DFT results

| Compound | Space group | Case | Functional | Remark | Vacuum work function [eV] |
|---|---|---|---|---|---|
| CaGa<sub>2</sub>Al<sub>2</sub> | P4/nmm | (100) surface, 4.3 Å thick layer | DFT (PBEsol) | - | 4.0 |
| Ag<sub>2</sub>MoBr<sub>6</sub> | - | neutral Mo-on-Ag antisite in a sheet, 36-atom host supercell | HSE03 | doubtful: this k-mesh is coarse for a metal | 6.6 |